H interstitial in amorphous In-Ga-Mg-O (In:Ga:Mg = 1:1:1), q = +1, O–H configuration, O bonds to Ga/Mg/Ga of 1.97/2.29/2.34 Å, second-shortest H–O distance 2.24 Å; r2SCAN (remark: a learned potential made the glass; this method's wavenumbers just missed their lab check); calculated harmonic O-H stretch frequency 3620 cm⁻¹; O–H bond distance 0.974 Å; net Bader charge of H 0.59 e
second intermediate in the aqueous cleavage of the Si-N bond of Si(CH3)2(NH2)-NHSiH3 (a cluster model of SiCN) by two HF, 3 further explicit waters, etchant at 1 mol/L, its parts already together, associative path; at this point: adduct; B3LYP-D4/C-PCM; interatomic distance r(Si-N) for the bond to the departing group 2.011 Å; d(Si–F) of the new bond 1.663 Å; angle of the new bond relative to the bond to the leaving group 84 °
H2 adsorbed on Ir(211) with an F precoverage of 14.6 nm⁻², supercell area of 1.09 nm²; r²SCAN+rVV10//rev-vdW-DF2 (remark: the same calculation in rev-vdW-DF2 missed its lab check on clean surfaces; the layer has a lower arrangement that the search missed); energy of adsorption (negative = exothermic) -0.06 eV
Sb substituting for Si at the coincidence interface of Pnma NiSi(010) with Ta-terminated WC-type TaN(0001), substituting for Si 2.9 Å from the interface plane, one solute atom per 1.42 nm², matched at 5:19 surface cells, rotated by 7.4°, TaN strained by 3.5% and -3%; r2SCAN (remark: not checked against measurements; an idealized interface, with no sites tried inside the TaN); segregation energy relative to a substitutional site in bulk NiSi (negative = favorable segregation) -0.26 eV
a-In–Ga–Zn–O with cation ratio In:Ga:Zn = 2:3:1, In atom (with a share of the trapped electrons; neighbours O at 2.16, 2.21 and 2.33 Å; H at 1.91 Å; nearest metal Ga at 2.55 Å; 1.74 Å from the defect) at an O vacancy holding one H (charge -1; as H on metal; the missing O was bonded to 2 In, 1 Ga and 1 Zn; nearest metals In at 1.7 Å, Zn at 2.2 Å, Ga at 2.3 Å, In at 3.1 Å and Ga at 3.4 Å); r2SCAN (remark: such values missed their lab check, which had only other elements; a learned potential made the glass; it may ionize in a larger cell; metals trap two of the electrons, and in HSE06 such forms are almost never as stable as charge +1); ¹¹⁵In quadrupole coupling C_Q (eQV_zz/h) 175 MHz; asymmetry ηQ of the quadrupole coupling tensor 0.39
gas-phase dissociation HfBr(NMe2)⁺ → HfBr + NMe2⁺ (rearranged); ωB97M-V//ωB97X-D3(BJ) (remark: not checked against measurements); dissociation energy at 0 K 3.20 eV
baddeleyite (zirconia), Sc at the Zr position paired with Cl at the O position (ScZr–ClO), ground-state structure at each charge state q; DD-r²SCAN (remark: not checked against measurements); charge-state transition level (0/-) referenced to the VBM 5.47 eV; pressure coefficient of the energy separation from the VBM up to the (0/-1) level 21 meV/GPa; pressure dependence of the (0/-1) level depth below EC, d(EC − ET)/dP -19 meV/GPa
amorphous Ga2O3, Ga atom (bonded to 5 O; 3.49 Å from the defect) at interstitial H (charge +1; as a hydroxyl; nearest metals Ga at 2.5 Å, Ga at 2.5 Å, Ga at 2.7 Å, Ga at 2.9 Å and Ga at 3.1 Å); HSE06 on r²SCAN geometries (remark: such values missed their lab check; a learned potential made the glass; the sign means little, as η is near 1); ⁷¹Ga C_Q 19.7 MHz
reaction Ru(hfac)2(CO)2* → Ru(hfac)(CO)2* + hfac* on Ru(0001) precovered with 0.6 hfac per nm², 1.59 nm² cell, hfac: hexafluoroacetylacetonate; optB88-vdW//rev-vdW-DF2 (remark: the same calculation in rev-vdW-DF2 missed its lab check on clean surfaces' barriers; any barrier to entering the layer is left out; DFT didn't follow the whole path); transition-state energy relative to the gas-phase reactant -2.39 eV
amorphous Ga-Zn mixed oxide with a molar Ga-to-Zn ratio of 2:1, Ga atom (bonded to 4 O at 1.79 to 1.87 Å), no defects, quench #5; HSE06 on r²SCAN geometries (remark: such values missed their lab check; a learned potential made the glass); ⁷¹Ga C_Q -20.7 MHz
Langmuir–Hinshelwood step cyclo[CH(O)CHCH2CH2CHCH](a) + O(a) → cyclo[CH(O)CHCHCH2CHCH](a) + OH(a) over Rh(100); r²SCAN+rVV10//rev-vdW-DF2 (remark: the same calculation in rev-vdW-DF2 missed its lab check); activation barrier with respect to the separately adsorbed reactants 1.48 eV
unmodified RuO2 (110) surface, ordered monolayer of the sulfonic acid C4H10O3S (R-SO3H → RSO3* + H*, R = butyl, H* on a surface anion), packing density 3.4 molecules/nm², 2 per supercell; rev-vdW-DF2 (remark: r2SCAN+rVV10's magnetism here may be an artefact; without spin, though the layer may be magnetic); number of gauche defects in the tails 0 per cell; avg. no. of bonds to substrate 1.5 per molecule; mean bond length between adsorbate O and surface Ru 2.07 Å